First-principles data

| Compound | Space group | Functional | Result |
|---|---|---|---|
| Cs2PaI2Cl4 | I4/mmm, no. 139 | r2SCAN+rVV10 | nearest neighbours (Pa–Cl) 2.63 Å; nearest neighbours (Pa–I) 3.04 Å; nearest neighbours (Cs–Cl) 3.91 Å |
| Li6CaCl8 | Fm-3m, no. 225 | DFT (r2SCAN) | nearest neighbours (Li–Cl) 2.61 Å; nearest neighbours (Ca–Cl) 2.66 Å |
| Ti8CoNi3 | P4/mmm, no. 123 | DFT (r2SCAN) | nearest neighbours (Ti–Co) 2.59 Å; nearest neighbours (Ti–Ni) 2.60 Å |
| Sr2TeF2 | I4/mmm, no. 139 | DFT (r2SCAN) | nearest neighbours (Sr–F) 2.49 Å; nearest neighbours (Sr–Te) 3.52 Å |